First-principles data

With rev-vdW-DF2//r²SCAN+rVV10, we obtain for the reaction BuPO3H2 → O2P(OH)Bu* + H* (by O-H scission, opening one of the surface's Si-O bonds; BuPO3H2 = butylphosphonic acid) on a-SiO2 with an OH site density of 4.1 sites/nm² (1.45 nm² supercell) (remark: not checked against measurements; one patch of a glass that a learned potential made; the slab has a lower form) an annealed-surface reaction energy, separated reactants to adsorbed products of -1.16 eV. Calculations on cyclo[C(CHCH3)CHCHCHCHCH](ads) + O(ads) → cyclo[C(CHCH2)CHCHCHCHCH](ads) + OH(ads) on Ru(0001) with rev-vdW-DF2 (remark: not checked against measurements) yield a reaction energy relative to isolated adsorbed species, without coadsorbate interactions of 0.37 eV. With rev-vdW-DF2, we obtain for the reaction MoO(OH)I2* + H* → MoOI2* + H2O* on Mo(321) (remark: this method puts whole depositions too far uphill; a bond is so stretched that an adsorbate may be little more than its pieces) a reaction energy relative to isolated adsorbed species, without coadsorbate interactions of 1.08 eV.